r²SCAN on HSE06 geometries predicts that a Co$_{Hf}$ center in HZO (Pc) (polar orthorhombic phase, Hf and Zr in alternate (001) planes, charge +1, spin 1, about C1 symmetry, nucleus: Zr with 7 O at 2.08 to 2.29 Å, 3.63 Å from the atom with the most spin) (remark: hardly checked against measurements for such a metal; a lower, rearranged state exists; the ground state is unsure; the isotropic part lacks core polarization; in a test radical the isotropic part was over 25% off the all-electron value) has an axial ⁹¹Zr hyperfine coupling b (A∥ = a + 2b) of -0.86 MHz.
HSE06 gives the Y$_{Zr}$-Y$_{Zr}$ complex in monoclinic zirconium dioxide (charge -1, spin 1/2, about C1 symmetry, nucleus: Zr with 7 O at 2.06 to 2.24 Å, 2.12 Å from the atom with the most spin) (remark: this charge is never the stable one; the isotropic part lacks core polarization) an axial ⁹¹Zr hyperfine coupling b (A∥ = a + 2b) of 0.60 MHz.